DFT results

formula, symmetry, system, theory, remark, ¹¹⁵In isotropic hyperfine constant [MHz], b(¹¹⁵In) (A∥ = a + 2b) [MHz]
bixbyite In2O3, Ia-3, "vanadium (V, which isn't a vacancy) on In's site, charge 0, spin 1, on the In site with 6 O at a mean 2.19 Å, about C2 symmetry, nucleus: In with 6 O at 2.12 to 2.25 Å, 3.35 Å from the atom with the most spin, mean of 2 alike", DFT-HSE06, the isotropic part lacks core polarization, 42.8, 0.82